{"compound": "S diffusion along the coincidence interface of Ir(111) with bcc Ta(110)", "system": "6:5 surface unit cells, twist angle 19.5°, in-plane strain in Ta of 0.8% and -1.3%", "method": "r²SCAN", "remark": "this method missed its lab check; an idealized interface; metastable, as the host can rebuild around the defect", "relative stability of the S_Ir–V_Ir pair (energy above the most stable S state there) [eV]": 0.41}